{"compound": "Rb2SeI6", "space_group": "Fm-3m, No. 225", "method": "HSEsol", "calculated band gap Eg [eV]": 1.3}